Simulation summary

Calculations on the (100) γ-tantalum oxynitride surface with DFT-r2SCAN yield a surface energy of 1.1 J/m2.
Calculations on the (111̄) ordered Ti₃Sn₀.₇₅Si₀.₂₅O₈ surface (C2) with DFT-r2SCAN yield a surface energy of 1.2 J/m2.
With r2SCAN+rVV10, we obtain for the (001) tristrontium aluminate surface (I4/mmm) a surface energy of 0.9 J/m2.
Calculations on the (001) surface of Rb8Na16Sb7AsSe32 (I-42m) with DFT-r2SCAN yield a surface energy of 0.4 J/m2.
Calculations on the (011) Y₁₆Al₁₅RuO₄₈ surface (P1̄) with DFT-r2SCAN yield a surface energy of 1.7 J/m2.
With DFT-r2SCAN, we obtain for the (102) V₃Mn₂Ru surface (P4/mmm) a surface energy of 2.5 J/m2.
With DFT-r2SCAN, we obtain for the (001) surface of Pd13B2 (P-1) a surface energy of 1.7 J/m2.
With DFT-r2SCAN, we obtain for the (010) ScHf₅N₅ surface (C2/m) a surface energy of 1.7 J/m2.
Calculations on the (001) surface of MgNi2O4 (I41/amd) with r2SCAN+U+rVV10 yield a surface energy of 1.1 J/m2.
With DFT-r2SCAN, we obtain for the (10-10) surface of Ca7Cu16MnS16 (P-3m1) a surface energy of 0.8 J/m2.
Calculations on the (100) CuRhTe₄ surface (P2/m) with DFT-r2SCAN yield a surface energy of 0.2 J/m2.
Calculations on the (224̄3) hexagonal niobium disilicide surface with DFT-r2SCAN yield a surface energy of 2.2 J/m2.
With DFT-r2SCAN, we obtain for the (100) surface of LuScRu2 (Fm-3m) a surface energy of 2.0 J/m2.
With r2SCAN+rVV10, we obtain for the (101̄) YGa₇Se₂₀ surface (Cm) a surface energy of 0.1 J/m2.
Calculations on the (010) Ba₂AlGe₂ surface (Ibam) with DFT-r2SCAN yield a surface energy of 0.3 J/m2.
With DFT-r2SCAN, we obtain for the (211) Li₂BaSiSe₄ surface (I4̄2m) a surface energy of 0.5 J/m2.